RPBE on r2SCAN geometries run on Cl-modified Si(100) (5.1 Cl atoms/nm² added to the clean p(2×2) buckled-dimer surface), recoil ejection of Cl from the surface, Cl knocked outward at 0° to the surface normal, no atom higher, 1 Cl-Si bond to the substrate, 1.18 nm² supercell at 0 K (remark: the same calculation in r2SCAN missed its lab check on differences between elements' cohesive energies) finished: unrelaxed binding energy of Cl (cost of removal as a neutral atom, all atoms fixed) = 3.80 eV
RPBE on r2SCAN geometries run on α-quartz SiO2(0001) with 9.7 geminal silanols per nm², recoil ejection of H from the surface, H knocked outward at 0° to the surface normal, no atom higher, 1 H-O bond to the substrate, 1.44 nm² supercell at 0 K (remark: not checked against measurements) finished: unrelaxed binding energy of H (cost of removal as a neutral atom, all atoms fixed) = 5.44 eV